Simulation summary

With r²SCAN, we obtain for ZrGeO4 (Cmmm) a heat of formation of -2.71 eV per atom. With r²SCAN, we obtain for MgZrCo₂Ni₂ (Imm2) (SL with (m, n) = (1, 1)) (remark: doubtful) a mean atomic volume of 13.3 Å³/atom.